Simulation summary

Formula  Symmetry  System  Theory  Result
rhombohedral Nb2MnCoSb2  #160  uniaxially strained by -3% along [11-20]  SevenNet-0 (machine-learned potential)  energy relative to the unstrained cell 3.707 meV/atom; uniaxial stress, positive in tension -2.036 GPa
orthorhombic Li7Ge2  #65  in the unit cell of Li7Sn2  rev-vdW-DF2  density of states within about 0.4 eV of the Fermi level 0.212 states/eV per atom
Zr3HfO8  Pmm2  -  SevenNet-0 (machine-learned potential)  energy of formation -3.38 eV per atom
PtPdIn2  C2/m  on the lattice of PtPdCd2  GGA-PBEsol  density of states within about 0.2 eV of the Fermi level 0.306 states/eV per atom; mean Fermi velocity 9.140 10⁵ m/s